Calculated properties

Mn9As3Te4 [No. 119], double counting: fixed, bands: r2scan, kelvin: 600 by r2SCAN+DMFT at 600 K with a fixed double counting → resistivity's change with a tenth of the assumed scattering rate 2 %, paramagnet's power factor at 600 K by DMFT 0.1 μW/(cm K²), paramagnet's electronic thermal conductivity at 600 K by DMFT 1.4 W/(m K)
Ag2Al7 (2-1-12) [No. 162] by DFT (r2SCAN) → work function 4.15 eV